First-principles data

## amorphous In-Ga-Zn oxide (In:Ga:Zn = 1:1:4), Ga atom (bonded to 4 O; 3.54 Å from the defect) at an O vacancy holding one H (charge -1; as H on metal; the missing O was bonded to 1 In and 3 Zn; nearest metals Zn at 1.6 Å, Zn at 1.8 Å, In at 2.0 Å, Zn at 2.1 Å and Zn at 3.5 Å)
DFT (r2SCAN) results
remark: such values missed their lab check; a learned potential made the glass; it may ionize in a larger cell; metals trap two of the electrons, and in HSE06 such forms are almost never as stable as charge +1
⁷¹Ga QCC (C_Q): 10.5 MHz
EFG asymmetry parameter η: 0.69

## an isolated pair of neutral Ne and Te atoms, lowest electronic state found, classical scattering by the repulsive part of the potential, by centre-of-mass energy
scalar-relativistic r2SCAN results
remark: not checked against measurements
MTCS at 100 eV: 3.44 Å²
MTCS at 300 eV: 2.11 Å²
MTCS at 1000 eV: 1.03 Å²
MTCS at 3000 eV: 0.483 Å²

## amorphous Hf2Si2O5N2, reaction Hf-N + NH3 → Hf-NH2 + H-N of one molecule with one Hf-N bond, at one 2.33 Å bond picked as typical, with the attacked Hf bonded to 6 O and 1 N, and the leaving N to 1 Si and 3 Hf at angles of 90°, 101° and 114° to the bond
r2SCAN+rVV10 results
remark: this method missed its lab check on reaction energies; a learned potential made the glass; other bonds change too; the search is unsure in glasses with a metal; includes a lasting rearrangement of the glass
Gibbs energy of reaction Δ_rG (25 °C, all partial pressures 1 bar): 0.80 eV
Gibbs energy of reaction Δ_rG (400 °C, all partial pressures 1 bar): 1.47 eV
Gibbs energy of reaction Δ_rG (900 °C, all partial pressures 1 bar): 2.33 eV

## Si–Si bond scission by OH⁻ in water for the silicon model cluster SiH2(OH)–SiH2OH, 3 additional explicit H₂O, etchant at 1 mol L⁻¹, alternative pathway (associative) rather than the lowest found
LC-ωPBE-D3(BJ)/SMD//B3LYP-D4 results
remark: this method missed its lab check
largest free energy barrier at 25 °C measured from the reactants or any preceding minimum: 70.0 kJ mol⁻¹

## gaseous GaCl2(PH3), name: dichloro(phosphine)gallium
CCSD(T)//ωB97X-D3(BJ) results
remark: not checked against measurements
vertical ionization potential: 7.97 eV
adiabatic ionisation potential (AIP): 6.67 eV
vertical electron affinity: 1.72 eV
adiabatic electron affinity (optimised anion fragmented but still loosely held together): 2.77 eV
vertical electron detachment energy of the weakly bound anionic fragment complex: 3.73 eV

## reaction (EtCp)* → cyclo[C(CHCH3)CHCHCHCH]* + H* on Ni/Si-terminated NiSi(111)
rev-vdW-DF2 results
remark: the barrier may be too low, as DFT didn't follow the whole path
C-H bond length in the transition state (breaking bond): 2.04 Å
transition-state imaginary-mode wavenumber with immobile slab atoms, sign dropped: 146 cm-1
q_ads(TS), net Bader charge: -1.91 e
zero-point energy correction to the forward activation energy: -0.21 eV

## metal-insulator-metal stack of monoclinic (010) HfO2 with (001) TiN electrodes, Hf atom (bonded to 4 O at 1.94 to 2.08 Å and 1 F at 2.06 Å; bonded to the added F; 3.4 Å into the monoclinic HfO2(010) from the electrode's outer plane) at interstitial F (2.0 Å into the monoclinic HfO2(010) from the electrode's outer plane) in a stack
DFT (r2SCAN) results
remark: one small model of the interface; the stack has a lower, rebuilt form; includes a wider rearrangement of the stack; atoms move off their sites
Hf Bader charge (ground state): 2.65 e
on-site electron population difference, core-hole state minus ground state, in bands within ~1 eV of E_F: 0.63

## Mo growth on Mo(110) by thermal ALD, half-cycle A: Mo(C6H6)2, half-cycle B: H2, doses: 10 Pa for 2 s then 100 Pa for 10 s, with 5 s purges
a mean-field microkinetic model on r2SCAN+rVV10//rev-vdW-DF2 (worse than guessing on published processes) results
remark: this model missed its lab check; the model has no sink for the precursor's carbon, so any that stays limits growth; self-limited growth, with solid MoC favoured; growth that counts as self-limited may still rise with the dose
net Mo deposition per ALD cycle at 300 °C: 0.20 atoms/nm²

## Si(111) covered with adsorbed hydrogen, reaction Si2H6(g) + H* → Si2H5* + H2(g) (exchange with a surface group; the molecule's Si atom gives one of its own H atoms to the leaving group, and takes the surface's) at a surface Si atom, periodic cell with a 1.15 nm² cross section
transition-state theory on HSE06-D3(BJ)//r2SCAN+rVV10 with a CCSD(T) cluster correction results
remark: not checked against measurements
log10(r/s⁻¹) per free site from the gas at 1 Torr and 400 °C: -10.8
log10(r/s⁻¹) per free site from the gas at 1 Torr and 600 °C: -7.2
log10(r/s⁻¹) per free site from the gas at 1 Torr and 800 °C: -4.9
log10(r/s⁻¹) per free site from the gas at 1 Torr and 1000 °C: -3.3
log10 of the rate constant (s⁻¹) for reaction from the adsorbed state at 400 °C: -3.2
log10 of the rate constant (s⁻¹) for reaction from the adsorbed state at 600 °C: 0.7

## one chromium atom on an unsupported 1H-MoS2 monolayer with a pair of sulfur vacancies stacked directly above one another in the two faces
r2SCAN+rVV10 results
remark: not checked against measurements; the top is a crossing of two electronic states; assumes that the spin changes freely
through-sheet diffusion barrier from where the atom lands: 3.16 eV

## bare ruthenium(0001), reaction Ru(EtCp)(dmpd) → C14H19Ru* + H* (by C-H scission; Ru(EtCp)(dmpd) = (2,4-dimethylpentadienyl)(ethylcyclopentadienyl)ruthenium), lateral cell area: 1.01 nm²
r2SCAN+rVV10 results
remark: not checked against measurements
energy of the adsorbed products relative to the separated reactants, with surface annealing: -2.55 eV

## bimolecular oxidative-addition reaction between IrH(CO)3(g) and H2O(g) producing IrH2(OH)(CO)3(g)
ωB97X-D3(BJ) results
Hirshfeld charge of Ir in the first reactant: -0.10 e
reacting O-H bond distance in reactant 2: 0.96 Å
Mayer bond order (MBO) of the reactive O–H bond in the second reactant: 1.00
q(O) (Hirshfeld, second reactant): -0.33 e

## 2H-MoS2 (P63/mmc), O on S's site next to Ta on Mo's site, 2H polytype, at the measured lattice, charge -1, Cs symmetry, local vibrational mode: the 3rd highest of 3
DFT (PBEsol) results
remark: may lie within the host's longitudinal optical band
harmonic frequency: 481 cm-1

## gaseous Rh(C2H5)(PF3)2
ωB97X-D3(BJ) results
dipole moment: 3.34 D

## aluminum nitride AlN (F-43m), Zr_Al at the (111) intrinsic stacking fault, q = +1
HSE06 on r2SCAN geometries (VASP) results
remark: not checked against measurements; uncertain by about 0.02 eV from the potential step across the fault
dopant segregation energy at the site closest to the fault plane, taken from the side of the polar fault with the lower dopant energy, negative values meaning segregation is favored: 0.185 eV
dopant segregation energy at the most favorable site near the fault, taken from the side of the polar fault with the lower dopant energy, negative values meaning segregation is favored: -0.065 eV

## reaction AlCl2(g) + e⁻ → AlCl⁺(g) + Cl(g) + 2e⁻
r2SCAN-D4//ωB97X-D3(BJ) results
remark: not checked against measurements
0 K thermochemical threshold energy: 12.31 eV

## bare tungsten(110), reaction C2H5S* → C2H5* + S* at a full inhibitor layer of diethyl sulfide (bound by Et2S → C2H5S* + C2H5*; 2.7 per nm²), lateral cell area: 1.48 nm²
r2SCAN+rVV10 results
remark: this method missed its lab check on layers' densities and losses
activation energy: 0.24 eV

## the gas-phase ligand exchange SiHCl3 + AlH(CH3)2 → SiH2Cl2 + Al(CH3)2Cl
r2SCAN-D4//ωB97X-D3(BJ) results
remark: not checked against measurements
ΔH_rxn at 298 K: -79.9 kJ mol⁻¹

## gaseous ZnHCl⁻, doublet, anion of: chlorohydridozinc
ωB97X-D3(BJ) results
Hirshfeld partial charge on zinc: -0.19 e
Hirshfeld partial charge on hydrogen: -0.26 e
Hirshfeld partial charge on chlorine: -0.55 e
Hirshfeld spin on Zn: 0.80
Hirshfeld spin on H: 0.12
Hirshfeld spin on Cl: 0.07

## hydroxylated α-cristobalite SiO2(101) (single silanols, 4.9 OH/nm²), C atom (in C3H9HfO3; bonded to 3 H and O; one of 3 alike) of the adsorbed product of the step O-H* + Hf(OMe)4 → O-Hf(OMe)3* + MeOH, adsorption density 0.61 nm⁻²
r2SCAN on r2SCAN+rVV10 geometries results
remark: the product may have lower forms
C Bader charge (ground state): 0.54 e
final-state partial charge on C from Bader analysis, including the charge of the core hole: -0.59 e
adsorbate Bader electron gain in the core-hole state (overstates charge transfer): 0.10
peak-to-peak variation of the initial-state carbon 1s shift among like atoms: 0.16 eV

## gas-phase reaction BF3(NH2Me) → BF3 + MeNH2
a collision-limit estimate on ωB97M-V//PBE0-D3(BJ) results
remark: not checked against measurements
upper bound on log10(k∞/s⁻¹) at 200 °C: 6.5
upper bound on log10(k∞/s⁻¹) at 300 °C: 8.6
upper bound on log10(k∞/s⁻¹) at 400 °C: 9.9

## vacuum-separated HfO2 (100) slab containing 3 cation planes and constructed from the tetragonal structure (space group P42/nmc), bare slab, Miller indices for a 3.6 × 3.6 × 5.2 Å cell
r2SCAN+rVV10 results
remark: not checked against measurements; the film left that phase as it relaxed, and what it became depends on the search
ECoN in cation layer 1 from the surface (mean of both sides): 5.1
ECoN in cation layer 2 from the surface (mean of both sides): 5.8

## Al0.25Ga0.75N(0001)–Al2O3 interface structure, Al atom (bonded to 4 N at 1.89 to 1.93 Å; 1.7 Å into the Al0.25Ga0.75N from the interface at the N face (000-1) of Al0.25Ga0.75N) in a stack
HSE06 ΔSCF results
remark: atoms' shifts narrowly missed their lab check; one small model of the interface; the glass has partly ordered; the frozen core made Al's shifts 12% off in test molecules
Al 2p binding energy shift relative to the average inside the Al0.25Ga0.75N layer: 0.12 eV

## MoO(OH)⁻(g) → MoO(g) + OH⁻(g)
ωB97M-V//ωB97X-D3(BJ) results
remark: not checked against measurements
0 K dissociation energy: 4.32 eV

## amorphous Ga-Zn oxide (Ga:Zn = 1:1), O atom (neighbours Ga at 1.82 Å (which has 4 O), Zn at 1.92 Å (4 O), Zn at 1.97 Å (4 O); 2.42 Å from the defect) at interstitial H (charge 0; as H on metal; nearest metals Zn at 1.8 Å, Zn at 1.9 Å, Zn at 2.2 Å, Zn at 2.6 Å and Zn at 2.8 Å)
HSE06 on r2SCAN geometries results
remark: a learned potential made the glass; the structure isn't a minimum in HSE06; this form is never the stable one in HSE06
¹⁷O isotropic hyperfine coupling constant: -41.8 MHz
¹⁷O HFC tensor principal value of least magnitude: -23.0 MHz
intermediate-magnitude ¹⁷O A-tensor principal component: -23.4 MHz
principal ¹⁷O HFCC (largest in magnitude): -78.9 MHz

## an O vacancy near the interface of monoclinic HfO2(001) on amorphous SiO2, 1.5 Å into the monoclinic HfO2 from interface 1, total charge +1, reaction: H in the O vacancy → the vacancy + H on a nearby anion
DFT (r2SCAN) results
remark: one path at one site in one model; not checked against measurements
barrier for the forward reaction: 2.42 eV
back-reaction barrier, E_b,rev: 0.46 eV
energy change of the reaction (products minus reactants): 1.96 eV

## Si0.5Ge0.5(100)-(2×1), with one H on each dimer atom, band of the Si-H stretch of SiH bonded to two Ge and Si (mixed with the Si-H stretch of SiH bonded to Ge and two Si; 2 modes per cell), 1.2 nm² cell
DFT (PBEsol) results
remark: one random arrangement of the alloy
intensity-weighted band centre (harmonic): 2096 cm-1

## O-vacancy defect near the interface between GeO2 and Ge(001), 0.6 Å into the amorphous GeO2 from interface 1, total charge 0, reaction: Ge-Ge + HF → Ge-F + H-Ge
r2SCAN + harmonic transition-state theory results
remark: one path at one site in one model; the bonds that change differ from those named; may include a change elsewhere in the stack; only H's modes are counted, with one too many at the saddle; no tunnelling; not checked against measurements
k_f,H/k_f,D at 125 °C: 1.3
k_f,H/k_f,D at 400 °C: 1.2

## 180° ferroelectric domain wall parallel to (010) in the polar orthorhombic (Pca2_1) phase of Zr0.821Ti0.179O2, Pbca-type wall with reversal of the tetragonal pattern, polar layer facing polar layer, one random supercell of 168 sites
PBEsol on r2SCAN+rVV10 geometries results
remark: not checked against measurements
areal energy density of the domain wall: 14 mJ/m²
mean barrier for the wall to move one step, held flat (with oxygen crossing the cation plane): 188 mJ/m²

## monolayer of WSe2 atop a polar In2S3 monolayer isostructural with α-In2Se3, commensurate 2×2/√3×√3 heterobilayer, twist angle 30°, strain applied to the polar layer, whose dipole points at WSe2 on its 4-fold coordinated face
optB86b-vdW results
remark: not checked against measurements
valence band maximum with respect to the top-surface vacuum level: -5.273 eV
CB edge position vs. top vacuum level: -4.236 eV

## single adatom of Ru on Co(0001) with one quarter of its top-layer sites taken by Pd
r2SCAN+rVV10 results
remark: not checked against measurements; the added element's arrangement is assumed
adatom migration barrier for hopping in the most favorable direction: 0.771 eV
adatom–surface atom exchange barrier, E_ex: 1.473 eV

## TiN (100), bare, trimethylindium adsorbed, lateral cell area: 1.16 nm²
r2SCAN+rVV10 results
nearest-neighbour distance from the molecule's In to surface N: 2.33 Å
sum of the Bader net atomic charges over the adsorbed molecule: -0.14 e